Simulation summary

Crystal	Space group	Theory	Result
BaRu$_{2}$O$_{6}$	P-31m	HSE06	calculated direct gap E$_{g}$^dir 2.28 eV; calculated E$_{g}$^SOC 2.24 eV
rock-salt RaSe	Fm-3m	HSE06	calculated direct gap E$_{g}$^dir 3.16 eV